{"formula": "CdPbO2", "case": "2D form, +1% in-plane biaxial strain", "xc": "PBE+D3", "effective mass of electrons [m_e]": 0.74}